## rhombohedral GaCu3Dy4(11-20) surface in R-3m
r²SCAN results
surface formation energy: 1.16 J/m²

## PtIn7Se20 in P1, (1-10) surface
r2SCAN+rVV10 results
surface formation energy: 0.15 J/m²